Calculated properties

At the HSE06+D3(BJ) level, a 2D form of Pt3 S5 Te1 [Cm] (1 layer) (remark: doubtful) shows an electron affinity of 4.01 eV.

According to r2SCAN, Ti1 Zn1 Zr4(1 1 0) surface [P4/mmm] (4.4 Å film) has a work function of 3.89 eV.

According to PBEsol, Al6 As1 Sb5(1 0 0) surface [C2] (6.4 Å film) has a work function of 5.08 eV.

At the HSE06 level, Al1 As3 Ga3 Sb1 [R3m] shows a calculated smallest direct gap of 0.789 eV.

According to r2SCAN, Cu1 Mo1 Ti2 [P4/mmm] has a formation energy of -0.14 eV per atom.

At the r2SCAN level, Cr1 La1 O1 Se2(0 1 0) surface [C2/m] (5.8 Å film) (remark: doubtful: the gap is so narrow that the bands may be crossed or inverted) shows a calculated band gap of 0.04 eV.

At the optB86b-vdW level, the (100) surface of RhNi3 [I4/mmm] (7.1 Å film) shows a density of states within about 0.2 eV of the Fermi level of 1.778 states/eV per atom, a spin polarisation near the Fermi level of -47.33 % and a largest spin moment on one atom of 0.795 μB.

According to r2SCAN+rVV10, a 2D form of Pb1 S2 Sn1 [P21/c] (3 layers) has an ionization potential of 4.58 eV.